Calculated properties

InP, C_{P}–P_{In} pair, charge -1, C3v symmetry, local vibrational mode: the 2nd highest of 6, 2-fold degenerate by r2SCAN -> fraction of the mode's kinetic energy localized on the defect's C atom 0.84, fraction of the mode's kinetic energy localized on the defect's P atom 0.08
amorphous Ga-Zn-O with Ga:Zn = 1:2, Zn atom (with a share of the trapped electrons; neighbours O at 1.99, 2.02 and 2.03 Å; nearest metal Zn at 2.61 Å; 1.51 Å from the defect) at an O vacancy (charge 0; the missing O was bonded to 4 Zn; nearest metals Zn at 1.5 Å, Zn at 1.6 Å, Zn at 1.9 Å, Zn at 2.2 Å and Zn at 3.1 Å) by r2SCAN (remark: such values missed their lab check; a learned potential made the glass) -> C_Q(⁶⁷Zn) 15.8 MHz, η_Q 0.65
hexagonal GeO₂, Sc_{Ge} center, chemical potentials referenced to the elemental phases by r²SCAN with HSE06 band edges (remark: not checked against measurements) -> formation energy for E_F in the middle of the band gap -2.56 eV, stable charge state q at midgap E_F -1 e
amorphous HfOF2, ligand transfer F* + Sn(acac)2 → acac* + SnF(acac), which hands acac to a top Hf atom (originally bonded to 6 F), 1.39 nm² cell by ωB97M-V//r²SCAN+rVV10 (remark: not checked against measurements; one site of one small amorphous model) -> energy of the lowest-energy bound state located relative to the separated reactants -3.14 eV, energy change from the most tightly bound state found to the separated products 2.25 eV
[NbO(C₂H₄NO₂)(C₂H₅NO₂)(OH)₂] dissolved in water, octahedral, singlet, ligand bound by 1 amine N and 2 carboxyl O, protonated at amine N; ligand, in any protonation state: glycinate by B3LYP-D4/C-PCM with 12 explicit outer waters -> average distance from niobium to the coordinated carboxyl oxygen 2.186 angstrom, d_av(Nb–N_amine) 2.332 angstrom, mean Nb=O distance 1.751 angstrom, average Nb–OH bond length 1.933 angstrom, hydrogen-bond number N_HB (donor: solute, acceptor: outer waters) 5, H-bond count with outer waters (solute as acceptor) 7
Ge(111):H, reaction GeH3SiH3(g) + H* → GeH3* + SiH4(g) (exchange with a surface group; the molecule's Ge atom gives one of its own H atoms to the leaving group, and takes the surface's) at a surface Ge atom, cell cross-section 1.25 nm² parallel to the surface by r²SCAN+rVV10 -> product-state bond length of the newly formed Ge–Ge bond 2.42 angstrom, formed Ge-H bond length in the final state (FS) 1.53 angstrom
heavily silicon-doped BAs (F-43m, 2.3×10²¹ dopant atoms/cm³ on 6.25% of the arsenic sites), regular array of uncharged dopant atoms, r2SCAN-optimized cell of the undoped host, site point group -43m by r2SCAN (remark: not checked against measurements) -> mean Si nearest-neighbour bond length 2.039 angstrom, Si displacement from the substitutional site 0.00 angstrom, average nearest-neighbor distance of the replaced atom in the undoped crystal 2.072 angstrom
interstitial H near the GeO₂/Ge(001) interface, bonded to 2 Ge (charge +1) or 1 Ge (charge -1), 7.7 Å into Ge from interface 2 by HSE06 (remark: one site in one model; a metastable level; this method missed its lab check) -> E_t − E_v (+1/0), Ge 0.47 eV, (+1/0) charge transition level below the CBM of Ge 0.20 eV, thermodynamic transition level ε(+1/0) relative to the valence band maximum of amorphous GeO₂ 3.66 eV, (+1/0) charge transition level below the CBM of amorphous GeO₂ 1.52 eV
AlN, Ag_{Al} center, charge +1, spin 3/2, about C3v symmetry, nucleus: Al with 4 N at 1.88 to 1.89 Å, 3.14 Å from the atom with the most spin, mean of 3 alike by HSE06 (remark: the isotropic part lacks core polarization) -> isotropic ²⁷Al HFCC -4.49 MHz, b(²⁷Al) = (A_∥ − A_iso)/2 0.38 MHz
amorphous In-Zn oxide (In:Zn = 1:2), O atom (bonded to 2 In and 2 Zn; 3.09 Å from the defect) at an O vacancy (charge +2; the missing O was bonded to 4 Zn; nearest metals Zn at 2.0 Å, Zn at 2.1 Å, Zn at 2.3 Å, Zn at 2.5 Å and Zn at 3.5 Å) by r2SCAN (remark: not checked against measurements; a learned potential made the glass; includes a lasting rearrangement of the glass; without the cell's charged background, about 0.2 eV higher per unit of positive charge; with the core hole its sign may differ) -> initial-state oxygen 1s core-electron binding energy minus its mean value in the film without defects 0.14 eV, initial-state O 1s core-level binding energy shift relative to the same atom in the defect-free structure 0.05 eV
gas-phase dissociative ionization e⁻ + MnCp(CO)(PF3) → MnCp(CO)⁺ + PF3 + 2 e⁻ by PBE0-D3(BJ)//ωB97X-D3(BJ) (remark: not checked against measurements; a ground state's spin is unsure) -> thermodynamic threshold energy at 0 K 7.07 eV
β-Si3N4(0001) with 6.0 NH2 and 6.0 NH per nm², reaction N-H* + GeF4 → N-GeF3* + HF (first ligand exchange), 1.50 nm² cell by HSE06-D3(BJ)//r²SCAN+rVV10 -> lowest unoccupied eigenvalue of the final-state slab (E_vac = 0, any gas-phase product removed) -1.29 eV
reduced-density amorphous InGaZnO₄ (ρ = 5.24 g cm⁻³), In atom (bonded to 4 O; 3.96 Å from the defect) at an O vacancy (charge +2; the missing O was bonded to 1 In, 1 Ga and 1 Zn; nearest metals Zn at 1.8 Å, In at 2.3 Å, Ga at 2.5 Å, Ga at 3.5 Å and In at 4.0 Å) by LAK on r²SCAN geometries (remark: such values missed their lab check, which had only other elements; a learned potential made the glass; includes a lasting rearrangement of the glass) -> nuclear quadrupole interaction constant C_Q(¹¹⁵In) -145 MHz
the reaction Al(CH3)3* + CuI* → Al(CH3)3I* + Cu* on Al/Cu-terminated θ-CuAl2(101) by rev-vdW-DF2 (remark: this method puts whole depositions too far uphill) -> energy of reaction with all species adsorbed separately 0.28 eV
amorphous In-Zn oxide (In:Zn = 2:1), Zn atom (bonded to 4 O at 1.91 to 2.03 Å), defect-free, quenched sample 6 by HSE06 on r²SCAN geometries (remark: such values missed their lab check; a learned potential made the glass; the sign means little, as η is near 1) -> C_Q(⁶⁷Zn) -17.9 MHz
N_O-H complex near the a-HfO₂/a-In₂O₃ interface, a-In₂O₃ side of interface 1, d = 5.5 Å by r2SCAN (remark: one site in one model; the passivant doesn't stay bonded at the defect; this method missed its lab check) -> O–H separation at charge state +6 1.046 angstrom, harmonic O-H stretch frequency at charge +6 2189 cm^-1, anharmonic O–H stretching frequency, charge state +6 1504 cm^-1, harmonic O–D stretching frequency, charge state +6 1594 cm^-1, anharmonic O-D stretch wavenumber at charge state +6 1177 cm^-1
gaseous Pt(OH), name: hydroxoplatinum by binary-encounter-Bethe (BEB) theory on G0W0 levels//ωB97X-D3(BJ) (remark: not checked against measurements) -> Maxwellian electron-impact ionization rate coefficient at T_e = 2 eV 5e-16 m³/s, Maxwellian electron-impact ionization rate coefficient at T_e = 3 eV 3.4e-15 m³/s, Maxwellian electron-impact ionization rate coefficient at T_e = 5 eV 1.8e-14 m³/s, Maxwellian electron-impact ionization rate coefficient at T_e = 10 eV 7.9e-14 m³/s
m-ZrO₂, Ru_{Zr} center, charge +1, spin 3/2, about C1 symmetry, nucleus: O with 1 Ru at 2.04 Å and 3 Zr at 2.19 to 2.34 Å, 2.04 Å from the atom with the most spin by DD-PBE0 on HSE06 geometries -> Fermi contact hyperfine coupling a_iso of ¹⁷O -3.92 MHz, ¹⁷O dipolar hyperfine coupling T (A∥ = a_iso + 2T) 2.89 MHz, ¹⁷O nuclear quadrupole coupling e²Qq/h -3.41 MHz, spin-up minus spin-down electron count in the atom's Voronoi cell 0.084 electrons
zinc-blende Ge₀.₅Si₀.₅ in F4̄3m, O_{Ge} center, q=-1, 1 unpaired electron, O off its site, interstitial-plus-vacancy-like, ordered cell by r2SCAN -> distance of the oxygen atom from its nominal lattice position 1.21 angstrom
Ge (Fd-3m) with S on 3.12% of the Ge sites (1.4×10²¹ cm⁻³), periodic array of neutral dopants, at the undoped r2SCAN lattice, no spin-orbit coupling, conduction band edge taken at L by r2SCAN (remark: not checked against measurements; its carriers are neither clearly free nor bound; the conduction band edge is ill-defined) -> shift of the lowest split CBM level upon doping -0.784 eV, spectral weight of the lowest CBM-derived level 20 %, ΔE of the second-lowest split CBM level (doped minus undoped) -0.071 eV, unfolding weight of the second CBM sublevel in order of increasing energy 72 %
HCOOH adsorbed on Pt(111) by rev-vdW-DF2 -> minimum adsorbate–surface O–Pt distance 2.21 angstrom, length of the longest O-C bond within the adsorbed species 1.30 angstrom, d(C–H) in the adsorbate 1.10 angstrom, d(O–H) in the adsorbate 1.02 angstrom
In at the Σ17 (530)[001] STGB in bcc Mo, most stable solute configuration, Γ = 1/0.87 atoms/nm² by r2SCAN -> nearest Mo neighbor distance of the In solute 2.78 angstrom, q_Bader of the In solute -0.04 e, Voronoi cell volume of the In solute 18.7 Å^3
CpNi(allyl)/AlH(CH₃)₂ thermal ALD process for Ni₂Al₃ on Al-terminated Ni₂Al₃(101̄1), doses: 10 Pa for 2 s then 100 Pa for 10 s, with 5 s purges by a mean-field microkinetic model on rev-vdW-DF2 (worse than guessing on published processes) (remark: this model missed its lab check; growth from the precursor alone may be false; the model has no sink for the precursor's carbon, so any that stays limits growth; the cycles deposit an excess of the co-reactant's metal, with solid C favoured; the co-reactant alone keeps depositing its own metal; not yet steady) -> net areal density of Al atoms added per cycle at 300 °C 3500 atoms/nm², net areal density of Ni atoms added per cycle at 300 °C 0.00 atoms/nm²
bare W(110), Cl atom (bonded to Ta, and to W of the surface; one of 2 alike) of intact adsorbed TaCl5, coverage 0.88 per nm² by r²SCAN+rVV10 (remark: partly dissociated, with a bond stretched by over 18%; at best metastable, as a reacted form is lower) -> interatomic distance between bonded Cl and Ta atoms 2.37 angstrom, Cl–W bond length to the surface 2.57 angstrom, height above the topmost non-hydrogen atom of the adsorbate-free surface 2.7 angstrom